First-principles data

formula & space group & case & method & stiffness of the softest long-wavelength acoustic wave (at 2.5% tensile strain) [GPa] \\
\hline
TiAl (titanium aluminide) & P4/mmm & L1_0 phase at a negative pressure of −2 GPa held constant, pulled along [001], all other stresses relaxed, stress and strain referred to the dilated cell & r²SCAN & 34.7 \\